{"compound": "K4BrCl3", "space_group": "Imm2", "method": "MS0", "energy relative to the composition-weighted average of KCl and KBr in their P63/mmc forms [meV/atom]": 4.103}